{"formula": "orthorhombic SnCd3S4", "sg": "Cmmm, #65", "xc": "GGA-PBEsol", "theoretical density [g/cm³]": 5.876, "mean NN distance [Å]": 2.713, "unit cell dimension a [Å]": 7.739, "unit-cell parameter b [Å]": 10.96, "unit-cell parameter c [Å]": 3.893, "average of the 2 shortest interatomic distances from the Sn site [Å]": 2.798}
{"formula": "hexagonal tungsten mononitride", "sg": "P63/mmc, #194", "xc": "GGA-PBEsol", "theoretical density [g/cm³]": 16.39, "mean NN distance [Å]": 2.161, "unit cell dimension a [Å]": 2.836, "unit-cell parameter c [Å]": 11.51, "average of the 6 shortest interatomic distances from the W site [Å]": 2.180, "experiment": "WN (phase not stated): density = 15940 kg/m³"}
{"formula": "monoclinic LiSbTe2", "sg": "C2, #5", "xc": "GGA-PBEsol", "theoretical density [g/cm³]": 5.758, "mean NN distance [Å]": 2.954, "unit cell dimension a [Å]": 14.19, "unit-cell parameter b [Å]": 8.546, "unit-cell parameter c [Å]": 10.16, "angle β between the conventional lattice vectors a and c [°]": 134.0}
{"formula": "rhombohedral Al2Hf5C3", "sg": "R-3m, #166", "xc": "GGA-PBEsol", "theoretical density [g/cm³]": 10.53, "mean NN distance [Å]": 2.390, "unit cell dimension a [Å]": 3.253, "unit-cell parameter c [Å]": 50.72, "average first-shell bond length around the Hf site [Å]": 2.263}
{"formula": "orthorhombic SnBaSTe", "sg": "Pmm2, #25", "xc": "GGA-PBEsol", "theoretical density [g/cm³]": 5.220, "mean NN distance [Å]": 2.894, "unit cell dimension a [Å]": 4.296, "unit-cell parameter b [Å]": 5.716, "unit-cell parameter c [Å]": 10.77, "average of the 5 shortest interatomic distances from the Sn site [Å]": 2.946}
{"formula": "orthorhombic TaBiPb2O6", "sg": "Pmm2, #25", "xc": "rev-vdW-DF2", "theoretical density [g/cm³]": 8.816, "mean NN distance [Å]": 2.095, "unit cell dimension a [Å]": 3.942, "unit-cell parameter b [Å]": 7.974, "unit-cell parameter c [Å]": 5.395, "average of the 5 shortest interatomic distances from the Bi site [Å]": 2.288}
{"formula": "monoclinic Sn2CO6", "sg": "C2, #5", "xc": "GGA-PBEsol", "theoretical density [g/cm³]": 5.410, "mean NN distance [Å]": 1.635, "unit cell dimension a [Å]": 7.683, "unit-cell parameter b [Å]": 4.587, "unit-cell parameter c [Å]": 6.052, "angle β between the conventional lattice vectors a and c [°]": 96.13}
{"formula": "trigonal Hf3Sr2BaO9", "sg": "P-3m1, #164", "xc": "r²SCAN", "theoretical density [g/cm³]": 7.822, "mean NN distance [Å]": 2.225, "unit cell dimension a [Å]": 5.835, "unit-cell parameter c [Å]": 7.143, "average of the 6 shortest interatomic distances from the Hf site [Å]": 2.063}
{"formula": "monoclinic Zr4GeP7", "sg": "Pm, #6", "xc": "r²SCAN", "theoretical density [g/cm³]": 5.311, "mean NN distance [Å]": 2.609, "unit cell dimension a [Å]": 6.509, "unit-cell parameter b [Å]": 3.531, "unit-cell parameter c [Å]": 8.902, "angle β between the conventional lattice vectors a and c [°]": 90.29}
{"formula": "orthorhombic Ti3CaBa2O9", "sg": "Cmm2, #35", "xc": "GGA-PBEsol", "theoretical density [g/cm³]": 5.359, "mean NN distance [Å]": 2.047, "unit cell dimension a [Å]": 5.555, "unit-cell parameter b [Å]": 16.60, "unit-cell parameter c [Å]": 4.048, "average of the 12 shortest interatomic distances from the Ca site [Å]": 2.798}
{"formula": "trigonal RuCo2Si6", "sg": "P-3m1, #164", "xc": "GGA-PBE", "theoretical density [g/cm³]": 5.267, "mean NN distance [Å]": 2.309, "unit cell dimension a [Å]": 3.803, "unit-cell parameter c [Å]": 9.753, "average of the 8 shortest interatomic distances from the Ru site [Å]": 2.469}
{"formula": "Cu2ZnZrS4", "sg": "I-42m", "xc": "GGA-PBEsol", "theoretical density [g/cm³]": 4.406, "mean NN distance [Å]": 2.308, "unit cell dimension a [Å]": 5.438, "unit-cell parameter c [Å]": 10.50, "average of the 4 shortest interatomic distances from the Zr site [Å]": 2.423}
{"formula": "wurtzite SiGe", "sg": "P63mc", "xc": "r²SCAN", "theoretical density [g/cm³]": 3.929, "mean NN distance [Å]": 2.396, "unit cell dimension a [Å]": 3.903, "unit-cell parameter c [Å]": 6.451, "shortest interatomic distance involving Si [Å]": 2.396}
{"formula": "orthorhombic MgLi2", "sg": "Cmcm, #63", "xc": "GGA-PBE", "theoretical density [g/cm³]": 1.031, "mean NN distance [Å]": 2.939, "unit cell dimension a [Å]": 4.889, "unit-cell parameter b [Å]": 10.22, "unit-cell parameter c [Å]": 4.924, "average of the 14 shortest interatomic distances from the Mg site [Å]": 3.186}
{"formula": "Nb3MoSe8", "sg": "Pmm2", "xc": "rev-vdW-DF2", "theoretical density [g/cm³]": 6.455, "mean NN distance [Å]": 2.582, "unit cell dimension a [Å]": 3.417, "unit-cell parameter b [Å]": 12.79, "unit-cell parameter c [Å]": 5.923, "average of the 6 shortest interatomic distances from the Nb site [Å]": 2.599}
{"formula": "hexagonal MoZrN2", "sg": "P-6m2, #187", "xc": "GGA-PBE", "theoretical density [g/cm³]": 7.979, "mean NN distance [Å]": 2.211, "unit cell dimension a [Å]": 2.966, "unit-cell parameter c [Å]": 5.878, "average of the 6 shortest interatomic distances from the Mo site [Å]": 2.162}
{"formula": "cubic AgTi3", "sg": "Pm-3m, #221", "case": "-1% equibiaxial strain in (001)", "xc": "GGA-PBE", "theoretical density [g/cm³]": 6.112, "mean NN distance [Å]": 2.868, "shortest Ag nearest-neighbour distance [Å]": 2.868, "longest Ag–neighbour distance in the first coordination sphere [Å]": 2.902, "out-of-plane strain normal to (001) [%]": 1.323}
{"formula": "orthorhombic Bi3N5", "sg": "Imm2, #44", "xc": "r²SCAN", "theoretical density [g/cm³]": 9.618, "mean NN distance [Å]": 2.193, "unit cell dimension a [Å]": 3.452, "unit-cell parameter b [Å]": 13.14, "unit-cell parameter c [Å]": 5.306, "average first-shell bond length around the Bi site [Å]": 2.212}
{"formula": "rhombohedral lithium cobalt phosphate", "sg": "R-3, #148", "xc": "GGA-PBE", "remark": "not the ground state", "theoretical density [g/cm³]": 3.327, "mean NN distance [Å]": 1.664, "unit cell dimension a [Å]": 4.869, "unit-cell parameter c [Å]": 23.46, "average of the 6 shortest interatomic distances from the Co site [Å]": 2.117}
{"formula": "gamma-CuBr", "sg": "F-43m", "xc": "GGA-PBE", "theoretical density [g/cm³]": 5.082, "mean NN distance [Å]": 2.478, "unit cell dimension a [Å]": 5.724, "average of the 4 shortest interatomic distances from the Br site [Å]": 2.478, "experiment": "density = 5.169 g/cm³ (zincblende, single crystal, 300 K, X-ray density), a = 5.68 Å (cubic)"}
{"formula": "hexagonal Sn2W", "sg": "P6222, #180", "xc": "GGA-PBEsol", "theoretical density [g/cm³]": 12.21, "mean NN distance [Å]": 2.887, "unit cell dimension a [Å]": 5.168, "unit-cell parameter c [Å]": 7.433, "average of the 14 shortest interatomic distances from the Sn site [Å]": 3.129}
{"formula": "cubic EuMg", "sg": "Pm-3m, #221", "case": "under uniaxial strain of -1% in the [001] direction", "xc": "GGA-PBE", "theoretical density [g/cm³]": 4.588, "mean NN distance [Å]": 3.461, "shortest Mg nearest-neighbour distance [Å]": 3.461, "longest Mg–neighbour distance in the first coordination sphere [Å]": 3.461, "⟨ε⊥⟩ [%]": 0.367}
{"formula": "hexagonal Al2CuHgO4", "sg": "P-6m2, #187", "xc": "GGA-PBE", "theoretical density [g/cm³]": 6.864, "mean NN distance [Å]": 1.957, "unit cell dimension a [Å]": 2.903, "unit-cell parameter c [Å]": 12.66, "average of the 2 shortest interatomic distances from the Hg site [Å]": 2.565}
{"formula": "trigonal TaZrSe4", "sg": "P-3m1, #164", "xc": "PBE+D3(BJ)", "theoretical density [g/cm³]": 7.243, "mean NN distance [Å]": 2.640, "unit cell dimension a [Å]": 3.581, "unit-cell parameter c [Å]": 12.14, "average of the 6 shortest interatomic distances from the Ta site [Å]": 2.619}
{"formula": "cubic Al2NiW", "sg": "Fm-3m, #225", "xc": "GGA-PBE", "theoretical density [g/cm³]": 8.836, "mean NN distance [Å]": 2.625, "unit cell dimension a [Å]": 6.063, "average of the 8 shortest interatomic distances from the W site [Å]": 2.625}
{"formula": "Y2NiO4", "sg": "I4/mmm", "xc": "GGA-PBEsol", "theoretical density [g/cm³]": 5.989, "mean NN distance [Å]": 2.075, "unit cell dimension a [Å]": 3.783, "unit-cell parameter c [Å]": 11.64, "average of the 4 shortest interatomic distances from the Ni site [Å]": 1.891}
{"formula": "orthorhombic In3PAsSb", "sg": "Imm2, #44", "xc": "r²SCAN", "theoretical density [g/cm³]": 5.342, "mean NN distance [Å]": 2.651, "unit cell dimension a [Å]": 4.381, "unit-cell parameter b [Å]": 4.381, "unit-cell parameter c [Å]": 18.53, "average of the 4 shortest interatomic distances from the In site [Å]": 2.682}
{"formula": "trigonal Zr2HfN3", "sg": "P-3m1, #164", "xc": "GGA-PBEsol", "theoretical density [g/cm³]": 9.574, "mean NN distance [Å]": 2.251, "unit cell dimension a [Å]": 3.201, "unit-cell parameter c [Å]": 7.877, "average of the 6 shortest interatomic distances from the Zr site [Å]": 2.282}
{"formula": "hcp palladium", "sg": "P63/mmc, #194", "xc": "GGA-PBEsol", "theoretical density [g/cm³]": 12.09, "mean NN distance [Å]": 2.719, "unit cell dimension a [Å]": 2.719, "unit-cell parameter c [Å]": 4.567, "average of the 12 shortest interatomic distances from the Pd site [Å]": 2.745, "experiment": "Pd (Fm-3m): density = 12 g/cm³ (near STP)"}
{"formula": "tetragonal TaPb2LaO6", "sg": "P4/mmm, #123", "xc": "GGA-PBE", "theoretical density [g/cm³]": 8.329, "mean NN distance [Å]": 2.263, "unit cell dimension a [Å]": 4.363, "unit-cell parameter c [Å]": 8.694, "average of the 6 shortest interatomic distances from the La site [Å]": 2.265}
{"formula": "cubic Ag3Sb", "sg": "Pm-3m, #221", "xc": "GGA-PBEsol", "theoretical density [g/cm³]": 9.975, "mean NN distance [Å]": 2.971, "unit cell dimension a [Å]": 4.201, "average of the 12 shortest interatomic distances from the Ag site [Å]": 2.971, "experiment": "Ag3Sb (dyscrasite): density = 9.75 g/cm³ (calculated from measured cell, X-ray cell)"}
{"formula": "fluorite-type CuAl2", "sg": "Fm-3m", "xc": "GGA-PBE", "theoretical density [g/cm³]": 4.029, "mean NN distance [Å]": 2.506, "unit cell dimension a [Å]": 5.786, "average of the 8 shortest interatomic distances from the Cu site [Å]": 2.506, "experiment": "CuAl2 (khatyrkite, I4/mcm): density = 4.42 g/cm³ (calculated from X-ray cell, natural crystal with minor Zn)"}